Simulation summary

r2SCAN run on Pd5Ag6 (No. 12) finished: interband contribution to ε2 at 0.5 eV = 61, interband contribution to ε2 at 0.75 eV = 38, interband contribution to ε2 at 1 eV = 27, interband contribution to ε2 at 1.25 eV = 22, interband contribution to ε2 at 1.5 eV = 19, interband contribution to ε2 at 2 eV = 15
r2SCAN run on La3Mg2Pd3 (No. 193) finished: interband contribution to ε2 at 3 eV = 10, interband contribution to ε2 at 5 eV = 6.2
r2SCAN run on VRhIrGa (No. 119) finished: interband contribution to ε2 at 3 eV = 27, interband contribution to ε2 at 5 eV = 9.4
r²SCAN+rVV10 run on Sn3Bi (No. 71) finished: interband contribution to ε2 at 3 eV = 6.1, interband contribution to ε2 at 5 eV = 3.8
r2SCAN run on LaTa2N4 (No. 63) finished: interband contribution to ε2 at 3 eV = 8.6, interband contribution to ε2 at 5 eV = 8.3
r2SCAN run on Au4In3Sb3 (No. 156) finished: interband contribution to ε2 at 3 eV = 12, interband contribution to ε2 at 5 eV = 4.7
r2SCAN run on MnAgZn4 (No. 123) finished: interband contribution to ε2 at 3 eV = 13, interband contribution to ε2 at 5 eV = 4.2
r2SCAN run on Sr2AuZn3Ge4 (No. 115) finished: interband contribution to ε2 at 3 eV = 15, interband contribution to ε2 at 5 eV = 6.8